- TaZrSb in Pnma, #62: DFT-r2SCAN formation energy -0.50 eV per atom
- Zn2SiTe4 in I-4, #82: r2SCAN+rVV10 formation energy -0.33 eV per atom